Simulation summary

Formula; Space group; System; Method; Remark; Result
Ba₂CuZnSn₂; P6̄m2, No. 187; -; r²SCAN; -; average volume per atom 31.0 A^3/atom
Ba₂TeI₂; R3̄m, No. 166; -; r2SCAN+rVV10; -; conduction-band effective mass 0.66 m₀
Ca4Au; Pm-3m; -; r²SCAN; -; E_f -0.33 eV per atom
alpha-PbBiVO₅; -; -; HSE; -; calculated band gap 3.98 eV
Cs₂AgAuTe₂; P6̄m2, No. 187; -0.5% [0001] uniaxial strain; r²SCAN; -; minimum optical phonon frequency ω_min at the Γ point (imaginary modes negative) 31.26 1/cm
PdZn; C2/m, No. 12; -; HSE; -; "DOS within ~0.2 eV of EF 0.225 states/eV per atom; average vF 10.74 10⁵ m/s"
Ca₂MgGa₃; R3̄m, No. 166; -; vdW-DF3-opt1; -; average volume per atom 21.2 A^3/atom
ScInPbBr₆; P312, No. 149; -; GGA-PBEsol; without LO-TO splitting; top zone-centre optical mode 222 1/cm